Ag<sub>2</sub>Be<sub>9</sub>S<sub>10</sub> (silver beryllium sulfide) (P-4m2, no. 115), temperature: 300 / Boltzmann equation in PET-MAD, on a structure that the potential relaxed and DFT didn't / mean lattice thermal conductivity at 300 K by the Boltzmann equation in a learned potential: 7.43 W/(m K) / lattice thermal conductivity in its best direction at 300 K by the Boltzmann equation in a learned potential: 10.31 W/(m K) / lattice thermal conductivity in its worst direction at 300 K by the Boltzmann equation in a learned potential: 1.66 W/(m K) / ratio of the best direction's lattice thermal conductivity to the worst's at 300 K by the Boltzmann equation in a learned potential: 6.21 / mean lattice thermal conductivity with one isotope of each element at 300 K by the Boltzmann equation in a learned potential: 7.62 W/(m K) / mean width of the phonons, as a share of their frequency, at 300 K by the Boltzmann equation in a learned potential: 2.25 %
CuTa2O6 (Pmmm), temperature: 300 / Boltzmann equation in PET-MAD, on a structure that the potential relaxed and DFT didn't / mean lattice thermal conductivity at 300 K by the Boltzmann equation in a learned potential: 9.66 W/(m K) / lattice thermal conductivity in its best direction at 300 K by the Boltzmann equation in a learned potential: 10.56 W/(m K) / lattice thermal conductivity in its worst direction at 300 K by the Boltzmann equation in a learned potential: 9.04 W/(m K) / ratio of the best direction's lattice thermal conductivity to the worst's at 300 K by the Boltzmann equation in a learned potential: 1.17 / mean lattice thermal conductivity with one isotope of each element at 300 K by the Boltzmann equation in a learned potential: 9.68 W/(m K) / mean width of the phonons, as a share of their frequency, at 300 K by the Boltzmann equation in a learned potential: 1.95 %
EuTa2WS6 (P-62m), temperature: 300 / Boltzmann equation in PET-OMat, on a structure that the potential relaxed and DFT didn't / mean lattice thermal conductivity at 300 K by the Boltzmann equation in a learned potential: 11.04 W/(m K) / lattice thermal conductivity in its best direction at 300 K by the Boltzmann equation in a learned potential: 14.61 W/(m K) / lattice thermal conductivity in its worst direction at 300 K by the Boltzmann equation in a learned potential: 3.91 W/(m K) / ratio of the best direction's lattice thermal conductivity to the worst's at 300 K by the Boltzmann equation in a learned potential: 3.74 / mean lattice thermal conductivity with one isotope of each element at 300 K by the Boltzmann equation in a learned potential: 11.42 W/(m K) / mean width of the phonons, as a share of their frequency, at 300 K by the Boltzmann equation in a learned potential: 0.34 %
MgP<sub>4</sub> (magnesium phosphide) (P2<sub>1</sub>/c, no. 14), temperature: 300 / Boltzmann equation in PET-MAD, on a structure that the potential relaxed and DFT didn't / mean lattice thermal conductivity at 300 K by the Boltzmann equation in a learned potential: 7.63 W/(m K) / lattice thermal conductivity in its best direction at 300 K by the Boltzmann equation in a learned potential: 8.98 W/(m K) / lattice thermal conductivity in its worst direction at 300 K by the Boltzmann equation in a learned potential: 6.06 W/(m K) / ratio of the best direction's lattice thermal conductivity to the worst's at 300 K by the Boltzmann equation in a learned potential: 1.48 / mean lattice thermal conductivity with one isotope of each element at 300 K by the Boltzmann equation in a learned potential: 7.71 W/(m K) / mean width of the phonons, as a share of their frequency, at 300 K by the Boltzmann equation in a learned potential: 1.11 %